DFT results

Formula  Symmetry  System  Functional  Remark  Result  measured
PdRuSi  P-62m, No. 189  (0001)-plane biaxial strain: +2%, cell clamped out of plane  GGA-PBE  -  total magnetic moment per atom 0.03 Bohr magnetons per atom  -
K₃LiFe₂F₉  P4/mmm, No. 123  -  r²SCAN  -  largest atomic spin magnetic moment 4.040 μ_B  -
t-HfO₂  -  -  GGA-PBEsol  -  relative permittivity εr (electronic contribution, averaged over directions) 5.180; long-wavelength refractive index n∞ averaged over polarisation directions 2.276; birefringence Δn (ne − no) -0.111  HfO2 (phase not stated): electronic permittivity = 4 (refractive index squared), refractive index = 1.95 (infrared)
Na₂Fe₃P₂Cl₂  C2/c, No. 15  -  GGA-PBEsol  -  atomic volume 17.3 Å³/atom  -
InGa₂Sb₃  P6₃mc, No. 186  -  PBE+D3(BJ)  -  atomic volume 31.3 Å³/atom  -
Ti₂TaVSi₄  Pmmm, No. 47  +2.4% strain applied along the [100] axis  RPBE  -  density of states within about 0.2 eV of the Fermi energy 0.595 states/eV per atom  -
Pb₄SSe₂Te  R3m, No. 160  (0001) biaxial strain, ε = +1%  PET-OMat-S (machine-learned potential)  -  atomic volume 30.8 Å³/atom  -
CoBr₂  -  2D sheet  HSE  -  largest atomic spin magnetic moment 2.651 μ_B  -
anti-CdCl2-type Cs₂O  R-3m, No. 166  (0001) biaxial strain, ε = -1.2%  PET-MAD-S 1.6 (machine-learned potential)  doubtful: it relaxed to a cell whose proportions differ from the given one's by over 8%; without LO-TO splitting  ω_max(Γ) 272 cm^-1  -
ScInGa₂O₆  R3, No. 146  (0001) biaxial strain, ε = -0.75%  LDA  -  effective mass of electrons 0.30 mₑ  -
NiCu₃Al₈  C2, No. 5  -  GGA-PBE  -  theoretical density 4.386 g/cc; mean NN distance 2.497 angstrom; length of lattice vector a 7.691 angstrom; lattice parameter b 6.012 angstrom; cell length c 7.797 angstrom; lattice parameter β (conventional cell) 102.3 °  -
CaZnGeSb2  P-6m2  -  SevenNet-l3i5 (machine-learned potential)  doubtful: it includes the strain energy of another functional's geometry  formation energy -0.26 eV atom⁻¹  -
Ce2NiZrO6  Fm-3m  -  r²SCAN  -  largest atomic spin magnetic moment 1.603 μ_B  -
CoPt2Ni  Cmmm  +2% biaxial strain in the (010) plane, other dimensions held  GGA-PBEsol  -  mean NN distance 2.640 angstrom; smallest first-neighbour distance of platinum 2.640 angstrom; d_max from Pt to its first coordination shell 2.726 angstrom  -
Bi₂FeScO₆  P4/mmm, No. 123  -  GGA-PBEsol  without LO-TO splitting  ω_max(Γ) 717 cm^-1  -
MgZnO2  Pmc21  -  WC  -  Debye temperature derived from elastic moduli 446.5 K  -
cubic CsPbF₃  Pm-3m, No. 221  -1% strain applied along the [111] axis  PBE+D3(BJ)  -  calculated direct gap Eg,dir 2.756 eV  -
Si₃Ge₂Sn  P3m1, No. 156  under uniaxial strain of +2.25% in the [1-100] direction, other dimensions fixed  GGA-PBE  doubtful: so small a gap may close between the k-points  calculated electronic band gap 0.02 eV  -
B2NSb  C2/m  -  rev-vdW-DF2  -  theoretical density 5.061 g/cc; mean NN distance 1.701 angstrom; length of lattice vector a 14.17 angstrom; lattice parameter b 2.746 angstrom; cell length c 5.672 angstrom; lattice parameter β (conventional cell) 110.6 °  -
MgNi₃O₄  R-3m, No. 166  under 6 GPa pressure  GGA-PBEsol  -  largest atomic spin magnetic moment 1.231 μ_B  -
VNbO₄  I-4m2, No. 119  -  GGA-PBE  -  total magnetic moment per atom 0.31 Bohr magnetons per atom  -
MnFePd3Ni3  P-4m2  -  GGA-PBEsol  -  formation energy -0.09 eV atom⁻¹  -
CdZnP₄  F222, No. 22  -  PET-OMat-S (machine-learned potential)  without LO-TO splitting  ω_max(Γ) 452 cm^-1  -
CuPt-ordered InGaAs2  R3m  +3% biaxial strain in the (0001) plane  GGA-PBEsol  without LO-TO splitting  ω_max(Γ) 241 cm^-1  -